* Cs2TeO2F4 [C2/m, monoclinic], Cl(O), 1-in-8 replacement: LDA net spin moment of the cell 1 μB, largest spin moment on one atom 0.220 μB
* monoclinic La2SiO5, Sr(La) (7-fold site), 1-in-8 replacement: GGA-PBEsol net spin moment of the cell 1 μB, largest spin moment on one atom 0.288 μB
* Li4NCl [C2/m, monoclinic], Pb(Li) (6-fold site), ε_biaxial = -1.5%, strain plane (10-10) in the ordered-cell basis, doping level 1/16: r²SCAN net spin moment of the cell 1 μB, largest spin moment on one atom 0.333 μB
* Mg2AgF5 [Cmcm], neutral F vacancy (site 1 of 3), 48-atom cell: r²SCAN net spin moment of the cell 1 μB, largest spin moment on one atom 0.178 μB